- Li3Zn2 (space group R-3m): r²SCAN mean atoms-in-molecules (AIM) basin volume for Li 3.9 Å3, mean atoms-in-molecules (AIM) basin volume for Zn 31.6 Å3
- ZnNiSnO(PO4)2 (space group Pnma): r²SCAN+U mean atoms-in-molecules (AIM) basin volume for Zn 11.6 Å3, mean atoms-in-molecules (AIM) basin volume for Ni 9.2 Å3, mean atoms-in-molecules (AIM) basin volume for Sn 9.9 Å3, mean atoms-in-molecules (AIM) basin volume for P 2.8 Å3, mean atoms-in-molecules (AIM) basin volume for O 15.1 Å3
- TaNi2Te2S (space group P21/m): r²SCAN+rVV10 mean atoms-in-molecules (AIM) basin volume for Ni 12.2 Å3, mean atoms-in-molecules (AIM) basin volume for Ta 13.9 Å3, mean atoms-in-molecules (AIM) basin volume for Te 32.2 Å3, mean atoms-in-molecules (AIM) basin volume for S 24.1 Å3
- Cs2CeS2Cl2 (space group I4/mmm): r²SCAN+rVV10 mean atoms-in-molecules (AIM) basin volume for Cs 38.7 Å3, mean atoms-in-molecules (AIM) basin volume for Ce 18.2 Å3, mean atoms-in-molecules (AIM) basin volume for S 31.8 Å3, mean atoms-in-molecules (AIM) basin volume for Cl 37.0 Å3
- Hf4MnRu3 (space group P4/mmm): r²SCAN mean atoms-in-molecules (AIM) basin volume for Hf 13.2 Å3, mean atoms-in-molecules (AIM) basin volume for Mn 17.1 Å3, mean atoms-in-molecules (AIM) basin volume for Ru 20.8 Å3
- ZrAu4In (space group Cmmm): r²SCAN mean atoms-in-molecules (AIM) basin volume for Zr 13.3 Å3, mean atoms-in-molecules (AIM) basin volume for Au 20.8 Å3, mean atoms-in-molecules (AIM) basin volume for In 15.6 Å3
- Ba2FePtO6 (space group Fm-3m): r²SCAN+U mean atoms-in-molecules (AIM) basin volume for Ba 20.6 Å3, mean atoms-in-molecules (AIM) basin volume for Fe 7.5 Å3, mean atoms-in-molecules (AIM) basin volume for Pt 11.5 Å3, mean atoms-in-molecules (AIM) basin volume for O 11.7 Å3
- TlInF4 (space group C2/c): r²SCAN mean atoms-in-molecules (AIM) basin volume for Tl 28.7 Å3, mean atoms-in-molecules (AIM) basin volume for In 11.2 Å3, mean atoms-in-molecules (AIM) basin volume for F 15.2 Å3
- La4Bi2N2Se (space group C2/m): r²SCAN+rVV10 mean atoms-in-molecules (AIM) basin volume for La 24.3 Å3, mean atoms-in-molecules (AIM) basin volume for Bi 50.3 Å3, mean atoms-in-molecules (AIM) basin volume for N 17.2 Å3, mean atoms-in-molecules (AIM) basin volume for Se 33.6 Å3
- YNi4Pd8 (space group I4/mmm): r²SCAN mean atoms-in-molecules (AIM) basin volume for Y 14.4 Å3, mean atoms-in-molecules (AIM) basin volume for Ni 11.2 Å3, mean atoms-in-molecules (AIM) basin volume for Pd 16.4 Å3
- NaPdH2F8 (space group P-1): r²SCAN+rVV10 mean atoms-in-molecules (AIM) basin volume for Na 8.5 Å3, mean atoms-in-molecules (AIM) basin volume for Pd 9.6 Å3, mean atoms-in-molecules (AIM) basin volume for H 1.1 Å3, mean atoms-in-molecules (AIM) basin volume for F 15.1 Å3
- Ti2Ta2In (space group I4/mmm): r²SCAN mean atoms-in-molecules (AIM) basin volume for Ti 12.5 Å3, mean atoms-in-molecules (AIM) basin volume for Ta 20.6 Å3, mean atoms-in-molecules (AIM) basin volume for In 25.0 Å3
- C24H30Ho2O18P6 (space group P-1): r²SCAN+rVV10 mean atoms-in-molecules (AIM) basin volume for Ho 13.3 Å3, mean atoms-in-molecules (AIM) basin volume for H 5.5 Å3, mean atoms-in-molecules (AIM) basin volume for C 10.6 Å3, mean atoms-in-molecules (AIM) basin volume for P 3.5 Å3, mean atoms-in-molecules (AIM) basin volume for O 17.9 Å3
- Y6Ga2Al (space group P-62m): r²SCAN mean atoms-in-molecules (AIM) basin volume for Y 20.8 Å3, mean atoms-in-molecules (AIM) basin volume for Ga 39.4 Å3, mean atoms-in-molecules (AIM) basin volume for Al 40.7 Å3
- Sc4MgPd3 (space group P4/mmm): r²SCAN mean atoms-in-molecules (AIM) basin volume for Sc 12.0 Å3, mean atoms-in-molecules (AIM) basin volume for Mg 9.2 Å3, mean atoms-in-molecules (AIM) basin volume for Pd 31.0 Å3
- RuPt (space group R-3m): r²SCAN mean atoms-in-molecules (AIM) basin volume for Ru 13.3 Å3, mean atoms-in-molecules (AIM) basin volume for Pt 15.6 Å3
- Co4MnS8 (space group C2/m): r²SCAN mean atoms-in-molecules (AIM) basin volume for Co 9.1 Å3, mean atoms-in-molecules (AIM) basin volume for Mn 9.6 Å3, mean atoms-in-molecules (AIM) basin volume for S 19.6 Å3
- PuZn2P2 (space group P-3m1): r²SCAN mean atoms-in-molecules (AIM) basin volume for Pu 21.2 Å3, mean atoms-in-molecules (AIM) basin volume for Zn 13.5 Å3, mean atoms-in-molecules (AIM) basin volume for P 22.9 Å3
- C12H14ClN5O4 (space group P-1): r²SCAN+rVV10 mean atoms-in-molecules (AIM) basin volume for C 7.0 Å3, mean atoms-in-molecules (AIM) basin volume for H 5.6 Å3, mean atoms-in-molecules (AIM) basin volume for O 15.8 Å3, mean atoms-in-molecules (AIM) basin volume for N 14.5 Å3, mean atoms-in-molecules (AIM) basin volume for Cl 27.0 Å3
- Y2Ni2Ga (space group Cmmm): r²SCAN mean atoms-in-molecules (AIM) basin volume for Y 15.8 Å3, mean atoms-in-molecules (AIM) basin volume for Ni 18.4 Å3, mean atoms-in-molecules (AIM) basin volume for Ga 26.3 Å3
- Nb2MnRh9 (space group P4/mmm): r²SCAN mean atoms-in-molecules (AIM) basin volume for Nb 11.8 Å3, mean atoms-in-molecules (AIM) basin volume for Mn 10.2 Å3, mean atoms-in-molecules (AIM) basin volume for Rh 15.2 Å3
- InRhO3 (space group Pnma): r²SCAN mean atoms-in-molecules (AIM) basin volume for In 11.6 Å3, mean atoms-in-molecules (AIM) basin volume for Rh 11.6 Å3, mean atoms-in-molecules (AIM) basin volume for O 10.7 Å3
- Y3AlO (space group Cmcm): r²SCAN mean atoms-in-molecules (AIM) basin volume for Y 19.1 Å3, mean atoms-in-molecules (AIM) basin volume for Al 37.0 Å3, mean atoms-in-molecules (AIM) basin volume for O 13.8 Å3
- Rb2K3LiI6 (space group C2/m): r²SCAN+rVV10 mean atoms-in-molecules (AIM) basin volume for Rb 29.3 Å3, mean atoms-in-molecules (AIM) basin volume for K 23.3 Å3, mean atoms-in-molecules (AIM) basin volume for Li 5.1 Å3, mean atoms-in-molecules (AIM) basin volume for I 61.9 Å3
- Na2CaP2S6·8H2O (space group C2/c): r²SCAN+rVV10 mean atoms-in-molecules (AIM) basin volume for Na 9.1 Å3, mean atoms-in-molecules (AIM) basin volume for Ca 11.7 Å3, mean atoms-in-molecules (AIM) basin volume for H 2.2 Å3, mean atoms-in-molecules (AIM) basin volume for P 11.0 Å3, mean atoms-in-molecules (AIM) basin volume for O 17.8 Å3, mean atoms-in-molecules (AIM) basin volume for S 31.8 Å3
- LaPd6Sb3 (space group P1): r²SCAN mean atoms-in-molecules (AIM) basin volume for La 21.3 Å3, mean atoms-in-molecules (AIM) basin volume for Pd 18.8 Å3, mean atoms-in-molecules (AIM) basin volume for Sb 21.2 Å3
- Ba2AgZn6Ga (space group C2/m): r²SCAN mean atoms-in-molecules (AIM) basin volume for Ba 29.4 Å3, mean atoms-in-molecules (AIM) basin volume for Ag 27.2 Å3, mean atoms-in-molecules (AIM) basin volume for Zn 19.8 Å3, mean atoms-in-molecules (AIM) basin volume for Ga 25.4 Å3
- CaU3Ti8O24 (space group P-1): r²SCAN+U mean atoms-in-molecules (AIM) basin volume for Ca 11.8 Å3, mean atoms-in-molecules (AIM) basin volume for U 15.8 Å3, mean atoms-in-molecules (AIM) basin volume for Ti 6.9 Å3, mean atoms-in-molecules (AIM) basin volume for O 13.8 Å3
- YNi3Zn9 (space group C2/m): r²SCAN mean atoms-in-molecules (AIM) basin volume for Y 15.1 Å3, mean atoms-in-molecules (AIM) basin volume for Ni 13.5 Å3, mean atoms-in-molecules (AIM) basin volume for Zn 14.1 Å3
- DyNi4P2 (space group P42/mnm): r²SCAN mean atoms-in-molecules (AIM) basin volume for Dy 14.1 Å3, mean atoms-in-molecules (AIM) basin volume for Ni 11.1 Å3, mean atoms-in-molecules (AIM) basin volume for P 15.1 Å3
- Ba8RhCuAu2 (space group P2/m): r²SCAN mean atoms-in-molecules (AIM) basin volume for Ba 44.1 Å3, mean atoms-in-molecules (AIM) basin volume for Rh 48.2 Å3, mean atoms-in-molecules (AIM) basin volume for Cu 48.9 Å3, mean atoms-in-molecules (AIM) basin volume for Au 54.5 Å3
- TiVCu4In2 (space group P4/mmm): r²SCAN mean atoms-in-molecules (AIM) basin volume for Ti 10.8 Å3, mean atoms-in-molecules (AIM) basin volume for V 12.2 Å3, mean atoms-in-molecules (AIM) basin volume for Cu 15.0 Å3, mean atoms-in-molecules (AIM) basin volume for In 17.9 Å3